Compound  Symmetry  System  Method  Remark  Result
hexagonal Hf<sub>6</sub>PdGa<sub>2</sub>  P-62m, no. 189  (10-10) facet, film 6.7 angstroms in thickness  DFT-r2SCAN  -  N(E) within ~0.2 eV of E<sub>F</sub> 1.062 states/eV per atom
tetragonal NiAgCu<sub>2</sub>  P4/mmm, no. 123  neutral Va<sub>Cu</sub> defect, 32 atoms per supercell, pure elements as reference  DFT-HSE06  doubtful: it includes the strain energy of another functional's geometry  E<sub>f</sub> 1.10 eV
cubic Y<sub>2</sub>IrNi  Fm-3m, no. 225  Hf<sub>Y</sub> defect, substituted fraction x = 1/16  HISS  -  N(E) within ~0.4 eV of E<sub>F</sub> 0.409 states/eV per atom
Pb4S3Se  Cmmm  neutral Pb vacancy (site 2 of 4), 32-atom cell  DFT-r2SCAN  -  calculated width of the largest electronic gap close to E<sub>F</sub> 0.835 eV; calculated occupied-unoccupied gap 0.000 eV
chromium(III) oxychloride  -  freestanding sheet  LAK  -  largest local spin magnetic moment μ<sub>spin</sub> 2.911 μ_B
monoclinic Nb<sub>4</sub>Ru  C2/m, no. 12  (001) facet, film 8.5 angstroms in thickness  WC  -  N(E) within ~0.2 eV of E<sub>F</sub> 0.984 states/eV per atom
monoclinic Ac<sub>2</sub>Cu<sub>2</sub>O<sub>5</sub>  C2/m, no. 12  -  DFT-r2SCAN  -  unit-cell parameter a 13.33 Å; lattice parameter b 4.149 Å; unit-cell parameter c 5.200 Å; mass density 7.983 g cm⁻³; average distance from each atom to its closest neighbor 2.044 Å; angle between the a and c axes of the conventional cell 107.0 °
orthorhombic WTi<sub>3</sub>O<sub>8</sub>  Immm, no. 71  (010) facet, film 9.8 angstroms in thickness  DFT-PBEsol  -  magnetic moment 0.11 μ_B/atom